Computed values

crystal & symmetry & theory & ΔEf [eV/atom] & measured \\
\hline
β-GaS & P63/mmc & rev-vdW-DF2 & -0.68 & formation enthalpy = -194.1 kJ/mol (298 K) \\
PdTmZn & No. 189 & r2SCAN meta-GGA & -0.80 & - \\
titanium(IV) sulfide & No. 164 & r2SCAN meta-GGA & -1.50 & formation enthalpy = -407.1 kJ/mol (hexagonal, 298 K) \\
HfAu2 & I4/mmm & r2SCAN meta-GGA & -0.60 & - \\
Ca2VO3 & P-3m1 & r2SCAN meta-GGA & -2.87 & - \\
Mg2MnO6Sb & No. 1 & r2SCAN+U & -2.33 & - \\
HoMgFe2Co2 & Imm2 & r2SCAN+rVV10 & -0.06 & - \\
SrLaZnRuO6 & Pc & r2SCAN meta-GGA & -2.39 & - \\